monoclinic Ag2Sb2O7 (C2/m) was studied in DFT (PBEsol), where its formation enthalpy equals -0.7 eV/atom.